r²SCAN gives RuSi (ruthenium monosilicide) [Pm-3m] (uniaxial tension along [111] superimposed on a constant hydrostatic tensile stress of 2 GPa, other stress components relaxed, stress and strain relative to the hydrostatic state) (remark: past the first instability in r2SCAN) a shortest Ru–Si bond length at peak stress among bonds present in the unstrained crystal of 2.48 Å, a maximum Ru–Si bond length at peak stress (bonds as defined in the unstrained crystal) of 3.10 Å, a shortest Ru–Ru bond length at peak stress among bonds present in the unstrained crystal of 3.05 Å, a maximum Ru-Ru distance at maximum stress among pairs that are neighbors at zero strain of 3.05 Å, a shortest Si–Si bond length at peak stress among bonds present in the unstrained crystal of 3.05 Å and a maximum Si-Si distance at maximum stress among pairs that are neighbors at zero strain of 3.05 Å. B3LYP-D4/C-PCM predicts that Si–Si bond cleavage by water in the Si cluster model Si(SiH₃)(OH)₂-SiH₃ in the aqueous phase (adduct-free direct route in pure H₂O, 4 explicit waters in addition to the reactants) (remark: this method missed its lab check) has a free energy rise between the two structures that determine the ωB97M-V barrier (25 °C) of 99.1 kJ/mol. HSE06 ΔSCF on r2SCAN+rVV10 geometries predicts that a C atom (bonded to 3 C and Pt) of intact adsorbed Pt(MeCp)Me3 on pristine monoclinic HfO₂(-111) (adsorbate coverage of 0.76 per nm²) (remark: not checked against measurements) has a core-level C 1s binding-energy shift (relative to C bonded to 3 C and Pt in gaseous Pt(MeCp)Me3) of -0.02 eV. ωB97M-V/SMD//B3LYP-D4 predicts that the aqueous cleavage of the Si-O bond of Si(CF3)(OH)2-OSiH3 (a cluster model of a low-k film or a silane's monolayer) by HF2⁻ (3 further explicit waters, etchant at 1 mol/L, associative path) (remark: this method missed its lab check) has a ΔGRC relative to isolated reactants (T = 25 °C) of 3.5 kJ/mol, a relative Gibbs energy of TS1 (Si-F formation, 25 °C, separated reactants taken as zero) of 10.9 kJ/mol, a Gibbs energy change from the separated reactants to the first intermediate (adduct) at 25 °C of -18.5 kJ/mol, a second-intermediate free energy referenced to the free reactants (adduct, 25 °C) of 8.9 kJ/mol, a Gibbs free energy of TS3 (Si-O bond cleavage) relative to the separated reactants at 25 °C of 13.6 kJ/mol and a relative Gibbs energy of the post-reaction complex (25 °C, separated reactants as zero) of -30.3 kJ/mol. LAK on r2SCAN geometries predicts that an O atom (bonded to 2 In and 2 Zn at 1.98 to 2.12 Å) in amorphous In-Zn mixed oxide with a molar In-to-Zn ratio of 1:1 (sample 5, generated by quenching, no defect introduced) (remark: such values missed their lab check; a learned potential made the glass) has a ¹⁷O QCC (C_Q) of 3.13 MHz. rev-vdW-DF2 predicts that HCOOH* → COOH* + H* on ethylbenzene-precovered Mo(321) (1.2 molecules/nm²) (1.67 nm² cell, PhEt: ethylbenzene) (remark: this method missed its lab check on clean surfaces' barriers) has an activation energy from the adsorbed reactant of 0.37 eV and an Ea of the reverse step, with the products adsorbed apart as the reference of 0.99 eV. RPBE ΔSCF on r2SCAN+rVV10 geometries predicts that a C atom (in C3H9Si; bonded to 3 H and Si; one of 3 alike) of the adsorbed product of the step SiMe3(NHSiMe3) → SiMe3* + NHSiMe3* on pristine TiN(100) (adsorbate coverage of 0.86 per nm²) (remark: not checked against measurements; the program warned about the relaxation's electronic state; the product may have lower forms; the hole is probably overscreened in this small cell) has a core-level C 1s binding-energy shift (relative to C bonded to 3 H and Si in gaseous SiMe3(NHSiMe3), after adding the adsorbate-free surface's work function) of -1.63 eV. r2SCAN+rVV10 gives the SiH3(NMe2)/Ni(100) adsorption system with no coadsorbates (coverage 1.04 per nm², reacted: split into SiC2H6N (on Ni) and 3 × H (on Ni), 3 Si-H bonds opened) (remark: this method missed its lab check) a reactive chemisorption energy, gas-phase reference (negative = exothermic) of -4.19 eV. LAK on r2SCAN geometries predicts that an H atom (neighbours Zn at 1.63 Å (which has 4 O), Zn at 1.77 Å (4 O); nearest O at 2.60 and 2.61 Å) at an O vacancy with one H 2.5 Å away (charge -1; as H on metal; the missing O was bonded to 1 Ga and 2 Zn; the metals nearest to the vacant site are Ga at 1.6 Å, Zn at 1.7 Å, Zn at 2.2 Å, Ga at 2.9 Å and Ga at 3.3 Å) in amorphous Ga-Zn mixed oxide with a molar Ga-to-Zn ratio of 1:1 (remark: such values missed their lab check, which had only other elements; a learned potential made the glass; metals trap two of the electrons) has a ²H quadrupole coupling constant C_Q of 0.071 MHz and an asymmetry ηQ of the quadrupole coupling tensor of 0.23. r2SCAN on HSE06 geometries gives the Mg(Hf)-Hᵢ associate in ordered Hf₀.₅Zr₀.₅O₂ [Pc] (polar orthorhombic phase, Hf and Zr in alternate (001) planes, charge 0, spin 1/2, about C1 symmetry, nucleus: O with 2 Hf at 2.02 to 2.22 Å and 1 Zr at 2.17 Å, 2.59 Å from the atom with the most spin) (remark: this charge is never the stable one; in a test radical the isotropic part was over 25% off the all-electron value) an isotropic part of the ¹⁷O hyperfine tensor of -18.4 MHz and a uniaxial hyperfine constant b of the oxygen-17 nucleus (A∥ = a + 2b) of -15.7 MHz. PBEsol ΔSCF on r2SCAN+rVV10 geometries gives a C atom (in C8H25HfN4; bonded to 3 H and N; one of 8 alike) of reacted Hf(NMe2)4 (turned into C8H25HfN4 (with H from the slab, on O)) on hydroxylated wurtzite ZnO(10-10), with 3.0 terminal OH, 3.0 bridging OH and 3.0 H2O per nm² (coverage 0.75 per nm²) (remark: its lab check passed, but had no case like this; other products may be lower) a C 1s binding energy (referenced to the vacuum level of the adsorbate-free surface, calibrated to one measured line) of 290.23 eV. r²SCAN gives Ni substituting for Sc at the Σ5 (310)[001] symmetric tilt grain boundary in L12 Al3Sc (substituting for Sc 1.9 Å from the boundary plane, one solute atom per 1.06 nm²) (remark: not checked against measurements) a segregation energy relative to a substitutional site in bulk Al₃Sc (negative = favorable segregation) of -0.44 eV. HISS predicts that a Si dangling bond (backed by three O) with added H near the interface of SiO2 on Si(001) under 1.5% biaxial compression (3.3 Å into the amorphous SiO2 from interface 2) (remark: one site in one model; shallow levels aren't counted; a lower structure may be missing) has a most stable charge state over the full Si bandgap of 0.00 e. r2SCAN ΔSCF on r2SCAN+rVV10 geometries predicts that a Cl atom (bonded to P; one of 3 alike) of intact adsorbed PCl3 on (111) surface of iridium with 25% of its fcc hollows occupied by oxygen in a 2×2 superstructure (adsorbate coverage of 0.98 per nm²) (remark: its lab check passed, but had no case like this; at best metastable, as a reacted form is lower) has a Cl 2p3/2 core-level binding energy relative to EF (calibrated against one experimental peak) of 199.13 eV. r²SCAN predicts that interstitial germanium (Geᵢ) diffusion in TaB₂ (tantalum diboride) [P6/mmm] (remark: not checked against measurements; the ideal crystal is unstable in this method) has an Em in the (001) plane of 3.03 eV, an upper-bound activation energy for migration in three dimensions of 3.99 eV, a dissolution energy of Ge at the rate-limiting saddle point (reference: bulk germanium) of 12.89 eV, a relative energy of the true interstitial configuration, referenced to the most stable configuration with the atom on a host site of 3.38 eV and a direct interstitial hopping barrier (no intermediate substitutional configuration) of 0.49 eV. rev-vdW-DF2 gives the band of the rock of CH3 bonded to N (mixed with the bend of OH bonded to Si; the higher in wavenumber of 2 such; one mode per cell) at the reacting site after the step O-HfCl3* + MeNH2 → O-HfCl2(NHMe)* + HCl (earlier: HfCl4 binds at O-H and loses Cl as HCl) on α-cristobalite SiO2(101) with 4.9 single silanols per nm² (1.6 nm² cell) (remark: such values missed their lab check in r2SCAN+rVV10; the product may have lower forms) a harmonic frequency of 1090 cm-1. PBEsol at r2SCAN's lattice predicts that Al on Sc's site next to F on O's site in cubic Sc2O3 [Ia-3] (charge -1, C1 symmetry, atom: the defect's Al, with 5 O and 1 F as neighbours) has an Einstein frequency along the stiffest axis (all other atoms fixed, 80-site supercell, single k-point) of 425 cm-1. GGA-PBEsol gives a (101) superlattice of rutile TiO2 and GeO2 (2 and 2 cation planes in turn, stress-free, space group P21/c) (remark: not checked against measurements) a calculated VBM–CBM gap of 2.1 eV. r2SCAN on HSE06 geometries predicts that Hf on Ge's site next to Si on Ge's site in alpha-quartz GeO2 [P3121] (charge +1, spin 1/2, about C1 symmetry, nucleus: O with 1 Si at 1.69 Å and 1 Hf at 2.10 Å, with the most spin) (remark: HSE06, which gave the structure, may spread the hole too far) has a CQ(¹⁷O) of -8.68 MHz and a spin-up minus spin-down electron count in the atom's Voronoi cell of 0.573 electrons. r²SCAN predicts that a Zn atom (bonded to 4 O; 2.92 Å from the defect) at an O vacancy with one H 3.5 Å away (charge -1; as H on metal; the missing O was bonded to 3 In and 1 Zn; the metals nearest to the vacant site are In at 1.9 Å, In at 2.2 Å, In at 2.2 Å, In at 2.4 Å and Zn at 2.9 Å) in amorphous In-Ga-Zn-O (In:Ga:Zn = 4:2:3) (remark: such values missed their lab check; a learned potential made the glass; it may ionize in a larger cell; metals trap two of the electrons, and in HSE06 such forms are almost never as stable as charge +1) has a ⁶⁷Zn C_Q of 17.6 MHz and an asymmetry ηQ of the quadrupole coupling tensor of 0.84. GGA-PBEsol gives the band of the Si-N stretch of NH bonded to two Si (mixed with the Si-N stretch of NH2 bonded to Si; one mode per cell) at the reacting site before the step N-H* + Hf(NMe2)4 → N-Hf(NMe2)3* + HNMe2 on a-Si₃N₄ with NH₂ and NH surface densities of 4.3 and 4.3 nm⁻² (A_cell = 1.2 nm²) (remark: such values missed their lab check in r2SCAN+rVV10; one small patch, and a learned potential made the glass) a harmonic frequency of 875 cm-1. r2SCAN+rVV10 gives a 5-atom Sb cluster on Ag(111) (lowest heaped or upright form) a minimum Sb–Sb distance within the cluster of 2.84 Å, a shortest bond length to surface Ag of 2.72 Å, a net Bader charge of the cluster of 0.10 e, a Σm_Hirshfeld over the cluster atoms (spin only) of 0.0 μ_B and a cluster–support adhesion energy, E_adh (gas-phase cluster fixed in the adsorbed geometry as reference, positive for binding) of 6.44 eV. harmonic transition-state theory on rev-vdW-DF2 gives the reaction Sc(Me-amd)Cp2* → Sc(cyclo[CCHCHCHCH])(Me-amd)(Cp)* + H* on Sc/Si-terminated ScSi(010) (axes c < a < b) (Me-amd: N,N'-dimethylacetamidinate) (remark: this method missed its lab check on barriers) a log10 γ at 300 °C, γ = reaction probability per gas-surface collision of 0.0. r2SCAN on r2SCAN+rVV10 geometries predicts that intact adsorbed HfI4 on bare CoSi2(111), ending in a Si-Co-Si trilayer (coverage 0.91 per nm²) (remark: at best metastable, as a reacted form is lower) has an electron work function (EWF) with adsorbate of 4.99 eV. rev-vdW-DF2 predicts that W(CH₃)₆ adsorbed on the silicon-terminated (112) face of tetragonal WSi₂ already covered with 4.8 iodine atoms per square nanometer (lateral cell area: 1.24 nm²) has a longest intra-adsorbate W-C bond length of 2.19 Å. G0W0@ωB97X-D3(BJ)//ωB97X-D3(BJ) predicts that gaseous RuCl(CO)3 (name: tricarbonylchlororuthenium) (remark: not checked against measurements) has a binding energy of the occupied level numbered 1 from the HOMO, degenerate sets counted once of 9.2 eV, a binding energy of the occupied level numbered 2 from the HOMO, degenerate sets counted once of 9.5 eV, a binding energy of the occupied level numbered 3 from the HOMO, degenerate sets counted once of 9.6 eV, a binding energy of the occupied level numbered 4 from the HOMO, degenerate sets counted once of 9.9 eV, a binding energy of the occupied level numbered 5 from the HOMO, degenerate sets counted once of 9.9 eV and a binding energy of the occupied level numbered 6 from the HOMO, degenerate sets counted once of 10.4 eV. rev-vdW-DF2 with HSE06 band edges predicts that Cr on Mg's site in MgZnSe2 [P-4m2] (an ordered alloy, with the pure elements as reservoirs) (remark: not checked against measurements) has a formation energy with the Fermi level at midgap of 2.73 eV and a most stable charge state with the Fermi level at midgap of 0.00 e. LAK on r2SCAN geometries predicts that an O atom (neighbours Zn at 1.96 Å (which has 4 O), In at 2.09 Å (4 O), In at 2.12 Å (4 O), Zn at 2.45 Å (4 O); 2.56 Å from the defect) at an O vacancy holding one H (charge +1; as H on metal; the missing O was bonded to 1 In, 1 Ga and 2 Zn; nearest metals Ga at 1.8 Å, Zn at 2.0 Å, In at 2.5 Å, Zn at 2.6 Å and Ga at 3.2 Å) in amorphous In-Ga-Zn-O (In:Ga:Zn = 1:1:4) (remark: such values missed their lab check; a learned potential made the glass) has a ¹⁷O QCC (C_Q) of -3.22 MHz and an asymmetry ηQ of the quadrupole coupling tensor of 0.63. BEEF-vdW on rev-vdW-DF2 geometries predicts that an ordered monolayer of the phosphonic acid C12H27O3P (R-PO(OH)2 → RPO3H* + H*, R = dodecyl, H* on a surface anion) on bare monoclinic ZrO₂(001) substrate (grafting density 3.73 molecules/nm², 1 per simulation cell) (remark: this kind of calculation missed its lab check; such changes were mostly too negative; the surface may rebuild to a lower form; includes a rearrangement of the surface) has a surface-dipole contribution to the work function change on coating (vacuum-level step, no band bending) of -1.22 eV. PBE0-D3(BJ)//ωB97X-D3(BJ) predicts that the gas-phase dissociative ionization e⁻ + Fe(CO)4(PMe3) → Fe(CO)3(PMe3) + CO⁺ + 2 e⁻ (remark: not checked against measurements; the double hybrid and the other functionals disagree; a ground state's spin is unsure) has a thermochemical threshold at 0 K of 15.76 eV. r2SCAN+rVV10 predicts that the ligand transfer F* + Hhfac → hfac* + HF, which hands hfac to a top Ga atom (originally bonded to 3 N and 3 F) on GaN(0001), with three F for every four top Ga atoms (1.40 nm² cell) (remark: the polar slab has an unscreened field) has an O-Ga separation at the saddle point (bond formed in the reaction) of 1.99 Å, a H-F separation at the saddle point (bond formed in the reaction) of 0.98 Å, an interatomic H-O distance in the activated complex (bond cleaved by the reaction) of 1.71 Å and a lower bound on the barrier's imaginary frequency along the reaction coordinate at the transition state of 322 cm-1. binary-encounter-Bethe (BEB) theory on Hartree-Fock orbitals with an ωB97M-V threshold gives gaseous Ru(CO)(tBu-dad) (name: carbonyl(1,4-di-tert-butyl-1,4-diazabutadiene)ruthenium) (remark: not checked against measurements; a ground state's spin is unsure) an electron collisional ionisation rate coefficient in a Maxwellian plasma with kT_e = 2 eV of 2e-15 m³/s, an electron collisional ionisation rate coefficient in a Maxwellian plasma with kT_e = 3 eV of 1e-14 m³/s, an electron collisional ionisation rate coefficient in a Maxwellian plasma with kT_e = 5 eV of 5.3e-14 m³/s and an electron collisional ionisation rate coefficient in a Maxwellian plasma with kT_e = 10 eV of 2.5e-13 m³/s.